DFT results

Ti4CN3 (R-3m) / r²SCAN / density of electronic states g(E) within roughly 0.4 eV on either side of the Fermi level 0.363 states/eV per atom
AuCuSn2 (Imm2), (010) surface, 10.7 Å film / PBE / vacuum work function 4.43 eV
GaAsP2Se6 (R3, No. 146), 2D slab, number of layers: 2 / optB88-vdW / ionization potential 5.33 eV
Ga3AlSb4 (Cm, No. 8) / HSE06@PBE / computed Eg 0.87 eV
ScPdZn (Cmcm), (100) surface, 4.3 Å film / PBEsol / mean nearest-neighbor separation 2.607 Å / slab thickness d between the centres of the outermost atoms 2.046 Å / separation of the closest pair of atoms 2.598 Å
CuAu-type NaBi(110) surface, 7.2 Å thick / r²SCAN (remark: doubtful) / density of electronic states g(E) within roughly 0.2 eV on either side of the Fermi level 0.786 states/eV per atom
CoPtPd4Ni2 (R3m, No. 160) / WC / computed Eg 0.00 eV
SrPbGeO4 (P212121), N substituting for O (site 1 of 4), 1 in 16 / PBE+D3 / substitutional energy 4.55 eV
Cs2PtH6 (Fm-3m), Sb substituting for Pt, 1 in 4 / PBEsol / unit cell dimension a 8.886 Å / average distance from the dopant site to its 6 nearest neighbors 1.919 Å / relative change in mean atomic volume 1.216 %
GeS2, Ga substituting for Ge in a sheet, 8.33% Ga / PBEsol / vacuum work function 5.63 eV
Mn2SiGe(100) surface (P21, No. 4), 9.1 Å thick / PET-OMat-S (machine-learned potential) / surface energy per unit area 1.45 J/m^2
SnHf2SiO8 (Imm2, No. 44) / r²SCAN / ΔEf -2.94 eV/atom
Ca3Ga8 (C2/m), Sn substituting for Ga (site 2 of 4), 1 in 24 / PBEsol / density of electronic states g(E) within roughly 0.4 eV on either side of the Fermi level 0.320 states/eV per atom
Li3TlTe3 (Pm-3m), Sn substituting for Tl, 1 in 8 / PBE (remark: doubtful) / density of electronic states g(E) within roughly 0.4 eV on either side of the Fermi level 0.373 states/eV per atom
LiGeTaO5 (C2/c), neutral Ta vacancy, 32-atom cell / LDA / net spin magnetization integrated over the cell 5.001 Bohr magnetons / maximum spin magnetic moment on a single atom 0.540 Bohr magnetons
tsumoite (BiTe), neutral B in an interstitial position, cell size N_atoms = 36 / LDA / computed E_LUMO − E_HOMO 0.000 eV